Simulation summary

perovskite CaTiO$_{3}$ with 1 In substituting for Ti and 1 H interstitial per 8 formula units, lowest arrangement found, stress-free, space group P1 | HSE06 on r2SCAN+rVV10 geometries (remark: not checked against measurements) | calculated band gap 3.92 eV
an α-In2Se3-type monolayer of Ga2SeTe2 (Se-Ga-Te-Ga-Te from the bottom), the polar form is the one with its fourfold metal below, in a form with sixfold metals and the middle anion centred (AbCaB), on its own relaxed lattice | DFT-PBEsol (remark: not checked against measurements; rough, as the gap is nearly or fully closed; the gap closes away from the polar form, so it's sensitive to the k-mesh) | relative energy with respect to the polar structure 68.69 meV per 5-atom cell
surface reaction MoF5* + SiI3* → MoF4* + SiFI3* on an Si-terminated (10-11) slab of hexagonal MoSi2 | harmonic transition-state theory on rev-vdW-DF2 (remark: this method missed its lab check on barriers; the surface itself rearranges; an adsorbate has partly split; the path's real top is probably higher; only an estimate, as no saddle converged) | log10 of the forward rate constant in site⁻¹ s⁻¹ at 200 °C and unit coverages -5.0 | log10 of the forward rate constant in site⁻¹ s⁻¹ at 300 °C and unit coverages -1.7 | log10 of the forward rate constant in site⁻¹ s⁻¹ at 400 °C and unit coverages 0.7
non-crystalline In–Ga–Zn oxide with [In]:[Ga]:[Zn] = 5:1:6, Ga atom (bonded to 4 O; 3.09 Å from the defect) at interstitial H (charge -1; as a hydroxyl; nearest metals In at 2.6 Å, In at 2.6 Å, In at 2.6 Å, Ga at 2.7 Å and Zn at 2.9 Å) | LAK on r2SCAN geometries (remark: such values missed their lab check; a learned potential made the glass; it may ionize in a larger cell; metals trap two of the electrons, and in HSE06 such forms are almost never as stable as charge +1; includes a lasting rearrangement of the glass; the sign means little, as η is near 1) | ⁷¹Ga NMR quadrupolar coupling parameter C_Q 22.7 MHz
HfO2 in Pca21, polar orthorhombic structure, axes b < c < a, in tension along [001], other stresses relaxed | DFT-r2SCAN | volume change at 1% tensile strain 0.5 % | volume change at 2.5% tensile strain 1.4 % | volume change at 5% tensile strain 2.7 % | volume change at 7.5% tensile strain 4.0 % | volume change at 8.8% tensile strain 4.5 % | volume change at 9.1% tensile strain 4.6 %
a free-standing (111) film of 6 cation layers cut from monoclinic (P21/c) Hf0.5Zr0.5O2, Hf and Zr in alternate planes, bare, doped with 2 N for O and 1 O vacancy per 49 Å² cell, dopants in the outermost cation layer | one-shot HSE06 on r2SCAN+rVV10 orbitals and geometries (remark: the same calculation in r2SCAN+rVV10 missed its lab check) | ΔE$_{seg}$ referenced to the centre of the slab (negative favours segregation) -0.521 eV per N
a-SiO$_{2}$ on a-InGaZnO$_{4}$, O atom (bonded to 1 Zn at 1.99 Å and 2 In at 2.04 Å; 3.5 Å from the defect's centre; 1.2 Å into the amorphous InGaZnO4 from the interface) at an O vacancy with added H (charge +1; 1.3 Å into the amorphous SiO2 from the interface) in a stack | HSE06 ΔSCF (remark: atoms' shifts narrowly missed their lab check; one small model of the interface; includes a wider rearrangement of the stack; atoms move off their sites; the passivant doesn't stay bonded at the defect; a lower structure may be missing) | ΔE$_{B}$(O 1s) referenced to the average line position inside the a-InGaZnO$_{4}$ layer without the defect -0.06 eV
amorphous Ga-Zn oxide (Ga:Zn = 5:1), O atom (bonded to 3 Ga at 1.81 to 1.96 Å), defect-free, quenched sample 6 | LAK on r2SCAN geometries (remark: such values missed their lab check; a learned potential made the glass) | ¹⁷O C_Q 4.20 MHz